Computed values

formula, space group, case, method, remark, result
Cd₃Hg₃S₂Se₄, P3m1, -, N12, -, formation enthalpy -0.33 eV per atom
silver mercury gallium telluride (AgHg₂GaTe₄), I4̄2m, -, DFT (r2SCAN), doubtful: the gap is so narrow that the bands may be inverted, electron effective mass 0.02 m_0
Cs₄Mg₂Cd₂Sb₃As, Fmm2, P = 2 GPa, DFT (r2SCAN), -, longest Sb–neighbour distance in the first coordination sphere 2.936 Å; (V − V0)/V0 -7.638 %
iron magnesium germanide (FeMg₆Ge₂), P6̄2m, -, HSE03, -, calculated band gap Eg 0.00 eV